Task: estimate the rev-vdW-DF2 result for In2SbF (space group P-6m2) (2 GPa).
Answer: lattice constant a 3.252 Å, lattice constant c 20.23 Å, density 6.640 g/cm³, mean distance to the nearest neighbour 2.806 Å, shortest distance from In to its first shell of neighbours 2.406 Å and longest distance from In to its first shell of neighbours 3.263 Å

Task: estimate the r²SCAN result for YSc2InN4 (space group P2/m) (+1.2% biaxial strain in the (001) plane).
Answer: lattice constant a 5.733 Å, lattice constant b 3.336 Å, lattice constant c 5.705 Å, density 5.667 g/cm³, mean distance to the nearest neighbour 2.306 Å and shortest distance from Y to its first shell of neighbours 2.384 Å